First-principles data

We ran r2SCAN+rVV10 on a slab model of the orthorhombic Pca21 Hf0.5Zr0.5O2 (101) surface (free-standing, 8 cation layers) (polarization along the c axis, alternating Hf/Zr layers, coverage of 3 NH3 per 37 Å² on each surface) (remark: not checked against measurements; it may have no barrier to the lower form; only metastable) and found that its effective coordination number (ECN) in cation layer 1, counting from the positively polarised face is 6.2, its effective coordination number (ECN) in cation layer 2, counting from the positively polarised face is 6.6, its effective coordination number (ECN) in cation layer 3, counting from the positively polarised face is 6.6, its effective coordination number (ECN) in cation layer 4, counting from the positively polarised face is 6.6, its effective coordination number (ECN) in cation layer 5, counting from the positively polarised face is 6.5 and its effective coordination number (ECN) in cation layer 6, counting from the positively polarised face is 6.5.